AgLiMn2O4 (No. 25) (constrained to the NaLiMn2O4 lattice) was studied in PBE, where its net magnetization equals 1.0 Bohr magnetons per atom.
VNbSe4 (No. 51) was studied in r²SCAN, where its net magnetization equals 0.3 Bohr magnetons per atom.
Within HSE06, chromium(II) selenide (CrSe) (No. 194) (remark: not the ground state) is found to have a net magnetization of 2.0 Bohr magnetons per atom.
cadmium chromium selenide spinel (+2% axial strain along [111] at fixed cross-section) was studied in PBE, where its net magnetization equals 0.9 Bohr magnetons per atom. In the lab, unstrained CdCr2Se4 (spinel, Fd-3m) shows a saturation moment per atom of 0.803 μB.
NiHgF3 (No. 221) was studied in WC, where its net magnetization equals 0.4 Bohr magnetons per atom.
CrFeCuGa (No. 99) (under 16 GPa) was studied in PBEsol, where its net magnetization equals 0.0 Bohr magnetons per atom.
Sr4Mg3CoF16 (No. 8) was studied in r²SCAN, where its net magnetization equals 0.1 Bohr magnetons per atom.
Within PBEsol, TiCrN2 (P2/m) (+3% shear strain between [001] and [010]) is found to have a net magnetization of 0.5 Bohr magnetons per atom.